DFT results

[r2SCAN] Pt3Au2Ga6Al4 [No. 166]: theoretical density = 9.37 g cm⁻³, signed distance to the hull of all other phases (positive above) = 6 meV atom⁻¹, atomisation energy per atom = 4.30 eV atom⁻¹, density of states at the Fermi level = 0.34 per eV per atom
[r²SCAN+U] Fe2OF4 [No. 9]: maximum altermagnetic spin splitting = 0.14 eV, mean altermagnetic spin-splitting energy ⟨ΔE⟩ = 0.030 eV, stabilization energy of the best altermagnetic state over the best non-altermagnetic state = 16.9 meV per magnetic atom